Computed values

Formula, Space group, Theory, Theoretical density [g/cm^3]
TiGeO₄, "P2/c, #13", DFT-PBEsol, 5.26